Q: What does DFT (PBEsol) give for InAl4P2As3 (R3m) (-1% uniaxial strain along [0001])?
A: The calculated E_gap is 0.71 eV.